Simulation summary

Zr₁₂SnTa₂W₂O₃₆ (#5) by HSE06 -> computed least direct gap 3.00 eV
Zr2O2SeS (P4/nmm) by r²SCAN+rVV10 -> shear modulus 87 GPa, Young's modulus 223 GPa
Ba₈Ca₂V₆O₂₅ (barium calcium vanadium oxide) (#143), (101̄2) facet by r2SCAN -> surface energy 0.68 J/m²
Re₄IrN (rhenium iridium nitride) (#187), (0001) facet by r2SCAN -> surface energy 1.67 J/m²